{"compound": "amorphous HfO2 with 6.7 OH per nm²", "system": "F atom (bonded to Si; accepting an H bond from O) of intact adsorbed SiF2, coverage 0.84 per nm²", "method": "r²SCAN ΔSCF on r²SCAN+rVV10 geometries", "remark": "its lab check passed, but had no case like this; one small patch, and a learned potential made the glass", "core-level F 1s binding energy (from the vacuum level of the adsorbate-free surface, calibrated to one measured line) [eV]": 690.36}